Hg3Se2Te (Cc), (010) surface, 20.0 Å film
functional: mBEEF
ionization potential: 5.4 eV

Ca2NH (Fd-3m), (110) surface, 8.8 Å film
functional: TASK
ionization potential: 1.7 eV